{"formula": "cleavage of hydrogen from surface-bound CHNH, with CNH and H both staying adsorbed, on Al3Ti(110) terminated by aluminum", "xc": "harmonic transition-state theory on rev-vdW-DF2", "remark": "this method missed its lab check on barriers", "log10 k_f(200 °C) in s⁻¹": 4.7, "log10 k_f(300 °C) in s⁻¹": 6.3, "log10 k_f(400 °C) in s⁻¹": 7.4, "log10 k_b (s⁻¹ per site, unit coverages) at 300 °C": 9.9}
{"formula": "InGaZnO4 in the amorphous phase", "case": "Zn atom (neighbours O at 1.94, 2.02, 2.08 and 2.24 Å; H at 1.78 Å; nearest metal Zn at 2.93 Å; 1.78 Å from the defect) at interstitial H (charge -1; as H on metal; nearest metals Zn at 1.8 Å, Ga at 1.8 Å, In at 2.1 Å, In at 2.7 Å and Zn at 3.1 Å)", "xc": "LAK ΔSCF on r²SCAN geometries", "remark": "not checked against measurements; a learned potential made the glass; usually not the lowest form at this charge; without the cell's charged background, about 0.2 eV higher per unit of positive charge", "ΔE_B(Zn 2p) with respect to the pristine-film Zn average [eV]": -0.54}
{"formula": "monoclinic hafnium oxide", "case": "substitutional gold impurity at the hafnium site, net spin 1 μB at charge -2 and 0 μB at charge -3", "xc": "r²SCAN", "remark": "it has rearranged away from the named sites; such values missed their lab check", "E(q = -2, R_eq of q = -3) − E(q = -2, R_eq of q = -2) [eV]": 1.93, "E(q = -3, R_eq of q = -2) − E(q = -3, R_eq of q = -3) [eV]": 1.54}
{"formula": "gas-phase reaction PdMe2(tmeda) → PdMe2 + tmeda", "case": "tmeda: tetramethylethylenediamine", "xc": "CCSD(T)//PBE0-D3(BJ)", "remark": "not checked against measurements", "bond dissociation energy at 298 K (as an enthalpy) [kJ/mol]": 194.6}
{"formula": "freestanding 1T-ZrS2 monolayer with one Cl adatom", "xc": "r²SCAN+rVV10", "remark": "not checked against measurements", "binding energy of the free neutral atom to the sheet (positive if bound) [eV]": 0.93}
{"formula": "initially bare Al(111), after adsorbing 4.8 S per nm²", "case": "reaction 1/2 S2(g) → S(surface), 0.83 nm² cell", "xc": "r²SCAN+rVV10", "remark": "this method missed its lab check", "average reaction energy from zero to this coverage [eV]": -2.64, "mean ΔE_rxn from 3.6 nm⁻² up to this coverage [eV]": -2.28}
{"formula": "a free-standing (001) film of 6 cation layers cut from monoclinic (P21/c) ZrO2", "case": "with 1 × (O replaced by 2 Cl) on each face per 27 Å² cell", "xc": "r²SCAN+rVV10", "remark": "not checked against measurements", "cation layer 1–2 spacing change vs. bulk (layer 1 at surface, avg. of both sides) [%]": -8.3, "cation layer 2–3 spacing change vs. bulk (layer 1 at surface, avg. of both sides) [%]": -3.1, "cation layer 3–4 spacing change vs. bulk (layer 1 at surface, avg. of both sides) [%]": -2.1}
{"formula": "H_i near the m-HfO2(001)/a-SiO2 interface", "case": "0.5 Å into the amorphous SiO2 from interface 2, bonded to 1 O at charge +1, bonded to 2 Hf at charge -1", "xc": "r²SCAN", "remark": "one site in one model; the same calculation in HSE06 missed its lab check", "+1/-1 transition energy with respect to the valence-band top of monoclinic HfO2 [eV]": 3.35}
{"formula": "magnesium oxide", "sg": "#225", "case": "in shear on (001) along [100], other stresses relaxed", "xc": "r²SCAN", "τ_true(γ = 21%) [GPa]": 28.9, "τ_true(γ = 24.5%) [GPa]": 29.7, "τ_true(γ = 26.2%) [GPa]": 29.0, "τ_true(γ = 28%) [GPa]": 27.8}
{"formula": "amorphous phase of In-Ga-Zn-O with 1:1:4 cation stoichiometry", "case": "O atom (bonded to 1 In and 3 Zn; 2.98 Å from the defect) at an O vacancy (charge +2; the missing O was bonded to 4 Zn; nearest metals Zn at 2.0 Å, Zn at 2.1 Å, Zn at 2.2 Å, Zn at 2.8 Å and Zn at 3.3 Å)", "xc": "LAK on r²SCAN geometries", "remark": "such values missed their lab check; a learned potential made the glass", "¹⁷O quadrupole coupling constant (C_Q) [MHz]": 2.63}
{"formula": "N on O's site in amorphous In-Ga-Zn oxide (In:Ga:Zn = 2:1:2)", "case": "at an O site originally bonded to Ga at 1.82 Å, Ga at 1.85 Å, Zn at 1.98 Å", "xc": "r²SCAN", "remark": "a learned potential made the glass; not checked against measurements, and a related check on crystals missed; a single hole may be bound too weakly; one site in one model", "donor level (0/+) below E_c [eV]": 0.72, "acceptor level (-/0) below E_c [eV]": 0.27, "donor level (0/+) above E_v [eV]": 0.44, "acceptor level (-/0) above E_v [eV]": 0.89}
{"formula": "tungsten disilicide", "sg": "#139", "case": "substitutional platinum impurity at the silicon site, rich limits set by the pure elements or spontaneous vacancies, ignoring other compounds", "xc": "RPBE on r²SCAN geometries", "remark": "not checked against measurements; may not be converged with the cell's size", "solution energy of Pt under W-rich conditions, relative to bulk Pt [eV]": 1.22, "solution energy of Pt under Si-rich conditions, relative to bulk Pt [eV]": 1.68}